1. Mg transport along the coincidence interface of Cu(111) with SiO2(0001) (α-quartz, O-terminated), 4:1 surface unit cells, twist angle 0°, in-plane strain in SiO2 of 2.8% and 2.8%: DFT-r2SCAN (remark: this method missed its lab check; an idealized interface; may depend on the cell's width) E_m^[1-21] (Mg interstitial/interstitialcy) 1.59 eV